Simulation summary

* Ta (Im-3m), interstitial C at the ⟨100⟩ edge dislocation, Burgers vector ⟨100⟩, line along ⟨011⟩, glide plane (011), one defect per 9.3 Å of line: GGA-PBEsol shortest bond length of C at the dislocation core 2.18 Å, Löwdin Q(C), core site -0.70 e, distance from the dislocation core center to the most stable site 1.3 Å, excess Voronoi cell volume at its preferred segregation site in the solute-free core 12.6 %
* SiC (P63mc), C on Si's site at the C core of the basal 30° Shockley partial, 4H polytype, Burgers vector 1/3⟨1-100⟩, line along ⟨11-20⟩, glide plane (0001), core structure: glide set, with its core atoms paired along the line, one defect per 12.3 Å of line: r²SCAN d$_{NN}$(C) at the dislocation core, q = 0 1.58 Å, Löwdin charge on C at the dislocation core in charge state 0 0.10 e, distance from the dislocation core center to the most stable site, q = 0 1.6 Å, ΔV/V (Voronoi) of its most favorable site in the clean core (q = 0) -1.4 %